{"formula": "Ni2SbTe", "sg": "No. 187", "xc": "DFT-r2SCAN", "shear modulus G [GPa]": 47, "Young's modulus [GPa]": 124}
{"formula": "ScMn2Pd9", "sg": "P4/mmm", "xc": "DFT-r2SCAN", "highest magnetic moment on any atom [μB]": 4.18, "μ_0M_s [T]": 0.00, "magnitude of the spin polarisation P at the Fermi energy [%]": 0.00, "E(lowest non-FM order) − E(FM) [meV per magnetic atom]": -9}
{"formula": "AlNd3O6", "sg": "No. 36", "xc": "DFT-r2SCAN", "signed distance to the hull of all other phases (positive above) [meV/atom]": 18}
{"formula": "Na3In2Sn", "sg": "I41/amd", "xc": "DFT-r2SCAN", "magnetic moment per atom [μB per atom]": 0.0}
{"formula": "Al2GaP3", "sg": "No. 44", "xc": "DFT-r2SCAN", "shear modulus G [GPa]": 53, "Young's modulus [GPa]": 134}
{"formula": "YAlSe3", "sg": "Pm", "xc": "Boltzmann equation in r2SCAN", "off-diagonal fraction κOD/κL at 300 K (BTE, r2SCAN) [%]": 7.65, "κph anisotropy ratio (max/min, 300 K, r2SCAN-BTE)": 4.39, "lowest directional κL at 300 K (r2SCAN, phonon BTE) [W/mK]": 0.65, "⟨Γ/ω⟩ (phonon BTE, r2SCAN, 300 K) [%]": 2.96, "average κL at 300 K (BTE, r2SCAN) [W/mK]": 1.54, "r2SCAN orientationally averaged lattice thermal conductivity κ_lat for 20 nm grains at 300 K [W/mK]": 0.982}
{"formula": "SnInPd2Ba", "sg": "No. 129", "xc": "DFT-r2SCAN", "volume [Å^3/atom]": 25}
{"formula": "ZnLa2O4", "sg": "No. 62", "xc": "an optimally tuned hybrid (PBE-based, with a spin-orbit correction)", "excess of the minimum direct energy gap over Eg as predicted by the optimally tuned hybrid [eV]": 0.03}